r²SCAN predicts that Ti3AlO in Cmcm, #63 has a volume of 14 Å³/atom.

r²SCAN+U predicts that CaFe2Si4O12 in C2, #5 has a volume of 11 Å³/atom.